Calculated properties

[r2SCAN] ScWN3 (R3c): donor level depth EC − ED (hydrogenic model) = 3.1 meV, orbit radius of a donor electron in the hydrogenic model = 38.6 angstrom, static permittivity εs in the screened Coulomb potential of a point charge = 61.4
[r2SCAN] alpha-lithium metagallate: donor level depth EC − ED (hydrogenic model) = 34.8 meV, orbit radius of a donor electron in the hydrogenic model = 13.4 angstrom, static permittivity εs in the screened Coulomb potential of a point charge = 15.3
[r2SCAN+rVV10] ZnBe3Se4 (I-42m): donor level depth EC − ED (hydrogenic model) = 105.8 meV, orbit radius of a donor electron in the hydrogenic model = 8.3 angstrom, static permittivity εs in the screened Coulomb potential of a point charge = 8.1
[r2SCAN] lanthanum stannate pyrochlore: donor level depth EC − ED (hydrogenic model) = 23.1 meV, orbit radius of a donor electron in the hydrogenic model = 18.5 angstrom, static permittivity εs in the screened Coulomb potential of a point charge = 16.7
[r2SCAN+rVV10] Hg3BeTe4 (P-43m): donor level depth EC − ED (hydrogenic model) = 1.9 meV, orbit radius of a donor electron in the hydrogenic model = 204.1 angstrom, static permittivity εs in the screened Coulomb potential of a point charge = 18.8
[r2SCAN] Mg₃ZnS₄ (Pmn2₁): donor level depth EC − ED (hydrogenic model) = 89.3 meV, orbit radius of a donor electron in the hydrogenic model = 11.8 angstrom, static permittivity εs in the screened Coulomb potential of a point charge = 6.8
[r2SCAN+rVV10] CdZn₄Te₅ (P3m1): donor level depth EC − ED (hydrogenic model) = 16.1 meV, orbit radius of a donor electron in the hydrogenic model = 44.0 angstrom, static permittivity εs in the screened Coulomb potential of a point charge = 10.1
[r2SCAN] Sr₃Al₂As₄ (C2/c): donor level depth EC − ED (hydrogenic model) = 55.5 meV, orbit radius of a donor electron in the hydrogenic model = 8.5 angstrom, static permittivity εs in the screened Coulomb potential of a point charge = 15.4